Cu₂ThSi₂ (I4/mmm, #139) was studied in DFT (r2SCAN), where its mean interband ε″ (800–2500 nm) equals 28.